Simulation summary

At the HSE06 on r2SCAN geometries level, an O atom (bonded to 2 Ga and 1 Zn; 3.15 Å from the defect) at an O vacancy (charge 0; the missing O was bonded to 2 Ga and 1 Zn; nearest metals Ga at 1.5 Å, Ga at 1.7 Å, Zn at 2.5 Å, Ga at 3.5 Å and Ga at 3.8 Å) in amorphous Ga-Zn oxide (Ga:Zn = 1:1) (remark: such values missed their lab check; a learned potential made the glass) shows a NQCC C_Q for ¹⁷O of 6.46 MHz. At the LAK on r2SCAN geometries level, an O atom (bonded to 3 Ga; 3.04 Å from the defect) at an O vacancy holding two H (charge +2; as one H on metal and a hydroxyl; the missing O was bonded to 2 Ga and 1 Zn; nearest metals Ga at 1.7 Å, Zn at 2.0 Å, Ga at 2.5 Å, Zn at 2.9 Å and Ga at 3.1 Å) in amorphous Ga-Zn oxide (Ga:Zn = 2:1) (remark: such values missed their lab check; a learned potential made the glass; includes a lasting rearrangement of the glass) shows a NQCC C_Q for ¹⁷O of 5.47 MHz. At the HSE06 on r2SCAN geometries level, an O atom (bonded to 1 In, 1 Ga and 1 Zn; 3.73 Å from the defect) at an O vacancy (charge +2; the missing O was bonded to 1 In, 2 Ga and 1 Zn; nearest metals Ga at 2.1 Å, Ga at 2.3 Å, In at 2.7 Å, Ga at 3.0 Å and Zn at 3.0 Å) in amorphous In-Ga-Zn-O (In:Ga:Zn = 2:1:1) (remark: such values missed their lab check; a learned potential made the glass; includes a lasting rearrangement of the glass) shows a NQCC C_Q for ¹⁷O of 5.09 MHz. According to r2SCAN with semicore states, an O atom (bonded to 2 In and 1 Zn at 1.85 to 2.15 Å) in amorphous indium-zinc oxide (5:1 In:Zn) (pristine structure from quench run 4) (remark: such values missed their lab check; a learned potential made the glass) has a NQCC C_Q for ¹⁷O of 3.57 MHz.